Simulation summary

r2SCAN+rVV10 gives LaCu2(0001) [P6/mmm] on PbO(100) [Pbcm] a shortest interatomic distance across the interface of 2.93 angstrom and an interface dipole (ID) of 0.351 eV.

r2SCAN+rVV10 with HSE06 band edges predicts that TiAl3(001) [I4/mmm] on an AgInTe2(110) [I-42d] substrate (remark: this method failed a lab check: a barrier's change between two metals on one substrate) has a Φ_Bn of 0.0451 eV and a Φ_Bp of 0.752 eV.

r2SCAN+rVV10 gives Fm-3m MgSe(100) on Fd-3m Ge(100), fit 3 a work of separation per unit area of 0.812 J/m², a shortest interatomic distance across the interface of 2.58 angstrom and an interface dipole (ID) of -1.13 eV.

r²SCAN gives rhombohedral zirconium nitride Zr3N (R-3c, No. 167) a magnetization M of 0.00 μB/atom.

r2SCAN+rVV10 gives AlInAs2(100) [P-4m2] [zincblende (110)] on ScAlN2(010) [Pmc21] [wurtzite (10-10)] a work of separation per unit area of 1.63 J/m², a shortest interatomic distance across the interface of 1.83 angstrom and an interface dipole (ID) of 2.87 eV.

r2SCAN+rVV10 gives Ni3Ge(110) [Pm-3m] on Cu(110) [Fm-3m], fit 4 a work of separation per unit area of 3.51 J/m², a shortest interatomic distance across the interface of 2.32 angstrom and a contact potential of -0.265 eV.

r2SCAN+rVV10 gives Pnma Ru2Si(010) on I-42d CaGeN2(100) (remark: this method failed a lab check: work of separation) a work of separation per unit area of 3.44 J/m².

r2SCAN+rVV10 with HSE06 band edges gives Y3Ge4(001) [Cmcm] on a MnTe(0001) [P63/mmc] substrate (remark: this method failed a lab check: a barrier's change between two metals on one substrate) a Φ_Bn of 0.208 eV and a Φ_Bp of 0.857 eV.

r2SCAN+rVV10 predicts that Co2FeSi(100) [Fm-3m] on W2B(001) [I4/mcm] has a work of separation per unit area of 6.26 J/m², a shortest interatomic distance across the interface of 2.45 angstrom and a contact potential of -0.884 eV.

r2SCAN+rVV10 gives SrIn2O4(001) [Pnma] on La2O3(0001) [P-3m1] a work of separation per unit area of 1.35 J/m², a shortest interatomic distance across the interface of 2.19 angstrom and an interface dipole (ID) of 0.0690 eV.

r2SCAN+rVV10 gives MgBe2N2(0001) [P-3m1] on GaAs(111)B [F-43m], fit 2 a work of separation per unit area of 0.741 J/m², a shortest interatomic distance across the interface of 1.91 angstrom and an interface dipole (ID) of -0.843 eV.

r2SCAN+rVV10 gives Fm-3m Co(100) on Fm-3m Ba2MgWO6(100) a shortest interatomic distance across the interface of 1.96 angstrom and an interface dipole (ID) of 0.269 eV.